| Crystal | Space group | System | Theory | Remark | Result | experiment |
|---|---|---|---|---|---|---|
| tetragonal Ti8In | No. 139 | (001) face, 5.9 Å thick film | r2SCAN+rVV10 | - | work function 3.9 eV | - |
| rhombohedral Pt3Ag2 | No. 166 | - | optB86b-vdW | doubtful: it includes the strain energy of another functional's geometry | E_f 0.0 eV per atom | - |
| hexagonal HfWRuC | No. 187 | Cr substitutional on W, 1 out of 8 | OFR2 | doubtful: it includes the strain energy of another functional's geometry | energy of substitution 0.5 eV | - |
| monoclinic Y6As5Bi | No. 12 | (010) face, 18.6 Å thick film | PBEsol | - | E_surf 1.5 J/m² | - |
| hexagonal NbW3S6Se2 | No. 187 | neutral S vacancy defect (site 1 of 3), 36-atom cell, chemical potentials of the pure elements | HSE06 | doubtful: it includes the strain energy of another functional's geometry | defect formation enthalpy ΔHf 3.5 eV | - |
| tetragonal Cs2CuMnCl6 | No. 139 | (100) face, 14.4 Å thick film | HSE06 | - | magnetic moment 0.4 μ_B/atom | - |
| InS | Pnnm | - | PBEsol | - | computed widest band gap in the vicinity of the Fermi level 1.061 eV; computed gap between the highest occupied and lowest unoccupied levels 1.061 eV | band gap = 1.9 eV (orthorhombic) |
| tetragonal Rb3AuI2 | No. 139 | neutral Rb vacancy defect (next to 1 Au and 5 I), 30-atom host supercell | SCAN0 | - | computed widest band gap in the vicinity of the Fermi level 3.136 eV; total magnetization of the cell 1 Bohr magnetons; highest spin moment of any atom 0.392 Bohr magnetons | - |